Formula  Space group  Case  Method  Remark  Top optical phonon [cm-1]
Co$_2$OS  #187  P = 5 GPa  PET-OMat-S (machine-learned potential)  without LO-TO splitting  350
AgLiO  #123  P = 2.5 GPa  revPBE+D3(BJ)  without LO-TO splitting  594